Simulation summary

According to PBEsol, tetragonal Al1 Au2 Ga1 Y1 (P4/nmm) (under biaxial strain of +1.6% in the (001) plane) has a mean atomic volume of 20 Å3/atom.